Computed values

## LiNi3H5 (space group Cmcm)
a learned potential, which relaxed it where DFT didn't results
V (MLIP-relaxed): 6.40 Å³/atom
formation energy (MLIP relaxation, no DFT): -0.121 eV atom⁻¹
energy above the convex hull after relaxation with a machine-learned potential alone: 25 meV per atom

## tetragonal Co-Ni-Zn compound Co2Ni3Zn5 (space group P4/mmm), double counting: fixed, kelvin: 600
PBEsol+DMFT at 600 K with a fixed double counting, paramagnetic results
DMFT-calculated electronic gap of the paramagnet: 0.0 eV
mass renormalisation factor within DMFT: 2.2
linear specific-heat coefficient γ (DMFT, per f.u.): 39.0 mJ/(mol K²)
largest persistent on-site moment along one axis in the paramagnetic DMFT solution: 0.8 μ_B
largest single-axis instantaneous local moment from dynamical mean-field theory: 1.49 μ_B